Simulation summary

Formula, Symmetry, System, Functional, Result
Ti₄SbN₂S(11-20) surface, No. 187, 6.4 Å thick, r²SCAN+D3(BJ), E_surf 2.0 J m⁻²
AlPt₅(100) surface, No. 12, 22.9 Å thick, BEEF-vdW, electronic density of states near the Fermi level (within about 0.2 eV) 0.827 states/eV per atom